Computed values

AM05 gives the (001) surface of gamma-MoNi3 (film thickness 13.2 Å) a vacuum work function of 4.14 eV.
mBEEF predicts that Ta8Nb [I4/mmm] has a density of states within about 0.2 eV of the Fermi energy of 1.401 states/eV per atom.
r2SCAN+SOC gives the (0001) surface of rhombohedral Ag2Au2Mg3 [R-3m] (film thickness 6.7 Å) (remark: doubtful) a vacuum work function of 3.78 eV.
PBEsol gives the (11-20) surface of Ca3SeC3 [P-6m2] (4.0 Å film) a conduction band minimum below the vacuum level of 2.14 eV.
r2SCAN+SOC gives a neutral La interstitial in LaRu2GeP [I4mm] (25-atom cell, from the pure elements) an E_f of 6.32 eV.
LDA predicts that the (100) surface of FePd3Cu [Cmcm] (3.9 Å film) (remark: doubtful: it includes the strain energy of another functional's geometry) has a surface energy γ of 2.30 J/m^2.
TASK predicts that a (101) film of BaSr2In3 (about 8 Å thick ({310} on the underlying cubic axes), with Tl for the outermost In) has a density of states within about 0.2 eV of the Fermi energy of 0.566 states/eV per atom.
LDA gives a neutral missing hydrogen atom (site 1 of 2) in monoclinic GeH2S [Cm] (simulation box of 36 atoms) a calculated width of the largest electronic gap close to EF of 0.869 eV and a calculated E_gap (HOMO-LUMO) of 0.209 eV.
PET-MAD-S 1.6 (machine-learned potential) gives a neutral missing tellurium atom (site 2 of 5) in monoclinic CdHgTe5Zn3 [Cm] (30-atom supercell, elemental reference states) (remark: doubtful: the cell, or its vacuum, may be too small for this result) an E_f of 2.10 eV.
HSE06 gives a neutral missing copper atom in cubic CuNiZnZr [F-43m] (simulation box of 32 atoms) a density of states within about 0.4 eV of the Fermi energy of 0.583 states/eV per atom.
HSE06 gives Cu3AsSe4 [Pmn21] a density of states within about 0.4 eV of the Fermi energy of 0.069 states/eV per atom.
PBEsol predicts that In substituting for Si in YRh4Si2 [P42/mnm] (1 in 8) has a substitutional energy of 2.42 eV.
PBEsol predicts that rhombohedral Al2As4In5N3 [R3m] has a formation energy of -0.01 eV/atom.
LAK gives a neutral missing ruthenium atom (13-fold site) in tetragonal Ge2NbRu3 [P4/mmm] (simulation box of 24 atoms) a density of states within about 0.4 eV of the Fermi energy of 0.569 states/eV per atom.
HSE06 predicts that trigonal CHfNNb [P3m1] (remark: doubtful: it includes the strain energy of another functional's geometry) has a formation energy of -1.14 eV/atom.
r²SCAN predicts that tetragonal BaGaMg [P4/nmm] has a density of states within about 0.4 eV of the Fermi energy of 0.687 states/eV per atom.
r²SCAN predicts that the (001) surface of VGe [P213] (4.8 Å film) has a density of states within about 0.2 eV of the Fermi energy of 0.672 states/eV per atom.
PBEsol+D3(BJ) predicts that a substitutional fluorine impurity at the nitrogen site in cubic C2N4Si [Pn-3m] (1 of 16 replaced) has a calculated width of the largest electronic gap close to EF of 3.784 eV and a calculated E_gap (HOMO-LUMO) of 3.784 eV.
MS-PBEl predicts that Cu4Cd3SnBi4 [P-43m] has a density of states within about 0.4 eV of the Fermi energy of 0.344 states/eV per atom and an alloy formation enthalpy from the F-43m parent compounds CuSnBi and CuCdBi of 8.373 meV atom⁻¹.
HISS predicts that the (11-20) surface of trigonal Bi2La3S [P-3m1] (film thickness 4.5 Å) has a vacuum work function of 2.91 eV.
LDA gives the (100) surface of RuAsSe [P21] (11.2 Å film) (remark: doubtful: the gap is so narrow that the bands may be crossed or inverted) a calculated VBM–CBM gap of 0.11 eV.
AM05 gives a neutral missing fluorine atom (next to 1 Cl and 5 Cs) in tetragonal BrClCs2F2 [I4mm] (simulation box of 30 atoms) a total spin magnetic moment of the cell of 1 μ_B and a largest on-site spin moment of 0.587 μ_B.
PBEsol predicts that the (11-20) surface of rhombohedral Al4Co2PtRu [R-3m] (film thickness 6.2 Å) has a surface energy γ of 2.17 J/m^2.
HISS gives the (010) surface of monoclinic BeTe2Zn [Cm] (film thickness 4.1 Å) a calculated VBM–CBM gap of 3.69 eV.